In0.375Al0.625N/Al0.25Ga0.75N on ZnO(0001)
functional: HSE06 + spin-orbit coupling
remark: the electron barrier from the first layer into the second missed its lab check
calculated E_g(first layer): 2.892 eV